Formula	System	Theory	Remark	Electron collisional ionisation rate coefficient in a Maxwellian plasma with kT_e = 2 eV [m³/s]	Electron collisional ionisation rate coefficient in a Maxwellian plasma with kT_e = 3 eV [m³/s]	Electron collisional ionisation rate coefficient in a Maxwellian plasma with kT_e = 5 eV [m³/s]	Electron collisional ionisation rate coefficient in a Maxwellian plasma with kT_e = 10 eV [m³/s]
gaseous POBr3	name: tribromooxophosphorus	binary-encounter-Bethe (BEB) theory on G0W0 levels//ωB97X-D3(BJ)	not checked against measurements	3.3e-16	3.1e-15	2.2e-14	1.2e-13